First-principles data

Q: What does r2SCAN on HSE06 geometries give for Ru_i in wurtzite gallium nitride (charge +1, spin 1/2, about Cs symmetry, nucleus: Ga with 4 N at 1.93 to 1.95 Å, 3.93 Å from the atom with the most spin) (remark: this charge is never the stable one)?
A: The quadrupole coupling eQVzz/h of ⁶⁹Ga is -5.56 MHz and the net spin on the atom (in its Voronoi cell) is 0.011 electrons.

Task: estimate the PBEsol on HSE06 geometries result for Tc at the Ga position in beta-gallium sesquioxide (charge +3, spin 1/2, on the Ga site with 4 O at a mean 1.84 Å, about Cs symmetry, nucleus: Ga with 6 O at 1.91 to 2.20 Å, 3.49 Å from the atom with the most spin, mean of 2 alike).
Answer: quadrupole coupling eQVzz/h of ⁶⁹Ga 20.9 MHz and net spin on the atom (in its Voronoi cell) 0.001 electrons